Simulation summary

With PBE0-D3(BJ)/SMD//B3LYP-D4, we obtain for the aqueous cleavage of the Hf-O bond of Hf(OH)3-OHf(OH)3 (a cluster model of HfO2) by HF2⁻ (2 further explicit waters, etchant at 1 mol/L, a path on which the metal first binds the new group) (remark: this method missed its lab check; includes the metal's uptake of water; the metal may hold too few waters; forms with a further bridge, which can be much lower, were left out) a Gibbs free energy of the reactant complex relative to the separated reactants at 25 °C of -26.2 kJ mol⁻¹, a Gibbs free energy change at 25 °C from the separated reactants to transition state 1 (Hf-F bond-forming step) of -10.1 kJ mol⁻¹, a free-energy difference at 25 °C (first intermediate, with the bond intact and a non-water entering group attached to the metal, minus separated reactants) of -82.0 kJ mol⁻¹, a G_rel of the 2nd TS (H transfer, 25 °C, reference: reactants at infinite separation) of -66.2 kJ mol⁻¹, a relative Gibbs energy ΔG of INT2 (bond uncleaved, incoming non-water group bound to the metal, 25 °C, separated reactants as zero) of -87.5 kJ mol⁻¹ and a free energy of the Hf–F bond-forming transition state TS3 relative to the isolated reactants at 25 °C of -66.4 kJ mol⁻¹.
Calculations on the reaction [CH3O3S]* + Ru(tmm)(CO)3 → [CH3O3S]Ru(tmm)(CO)2* + CO (Ru(tmm)(CO)3 = tricarbonyl(trimethylenemethane)ruthenium) at a full inhibitor layer of methanesulfonic acid (bound by MeSO3H + OH* → CH3SO3* + H2O; 3.4 per nm²), less one molecule per cell, on amorphous SiO2 with 4.1 OH per nm² (1.45 nm² cell) with r2SCAN+rVV10 (remark: an unconfirmed saddle; one patch of a glass that a learned potential made; the slab has a lower form) yield a Ru–O distance of the forming or breaking bond in the activated complex of 2.82 Å and a Ru–C distance of the forming or breaking bond in the activated complex of 3.05 Å.
With r2SCAN + transition-state theory with r2SCAN vibrations, we obtain for Al on Ni's site paired with one Ni vacancy in Al3Ni [Pnma] (remark: this method missed its lab check on diffusion in compounds; a lower path may exist) a log10 of the defect diffusion coefficient along the a axis in cm²/s at 300 °C of -26.4.
Calculations on a pair of neutral Be and Rb atoms in vacuum (lowest electronic state obtained, classical binary collision, repulsive part of the potential only, energy in the centre-of-mass frame) with scalar-relativistic ωB97M-V (remark: not checked against measurements) yield a diffusion cross-section Q⁽¹⁾ at E = 100 eV of 2.44 Å², a diffusion cross-section Q⁽¹⁾ at E = 300 eV of 1.21 Å², a diffusion cross-section Q⁽¹⁾ at E = 1000 eV of 0.507 Å² and a diffusion cross-section Q⁽¹⁾ at E = 3000 eV of 0.193 Å².